{"compound": "ZnMn2WN4", "space_group": "I-4, no. 82", "system": "temperature: 300, mass of: W, mass: 140.0", "method": "Boltzmann equation in the hybrid HSE06, with W's mass set to 140", "remark": "without scattering by spins", "b-axis lattice thermal conductivity κ_lat at 300 K with mass substitution on one element (HSE06, phonon BTE) [W/m·K]": 33.49, "c-axis κL at 300 K (HSE06, phonon BTE, one element's mass modified) [W/m·K]": 31.79}
{"compound": "KNiO2", "space_group": "C2/m", "system": "temperature: 300, mass of: K, mass: 156.0", "method": "Boltzmann equation in the hybrid HSE06, with K's mass set to 156", "remark": "without scattering by spins", "b-axis lattice thermal conductivity κ_lat at 300 K with mass substitution on one element (HSE06, phonon BTE) [W/m·K]": 1.24, "c-axis κL at 300 K (HSE06, phonon BTE, one element's mass modified) [W/m·K]": 15.57}
{"compound": "MgNiO2", "space_group": "R-3m, no. 166", "system": "temperature: 300, grain: 20, mass of: Mg, mass: 58.7", "method": "Boltzmann equation in the hybrid HSE06, with Mg's mass set to 58.7", "remark": "without scattering by spins", "b-axis lattice thermal conductivity κ_lat at 300 K with mass substitution on one element (HSE06, phonon BTE) [W/m·K]": 24.22, "c-axis κL at 300 K (HSE06, phonon BTE, one element's mass modified) [W/m·K]": 24.98, "mean LTC at 300 K and 20 nm grain size from BTE calculations with the HSE06 hybrid functional after changing one element's atomic mass [W/m·K]": 7.98}
{"compound": "CuBeO2", "space_group": "P4_2/mmc, no. 131", "system": "temperature: 300, mass of: Be, mass: 27.0", "method": "Boltzmann equation in the hybrid HSE06, with Be's mass set to 27", "remark": "without scattering by spins", "b-axis lattice thermal conductivity κ_lat at 300 K with mass substitution on one element (HSE06, phonon BTE) [W/m·K]": 70.31, "c-axis κL at 300 K (HSE06, phonon BTE, one element's mass modified) [W/m·K]": 38.34}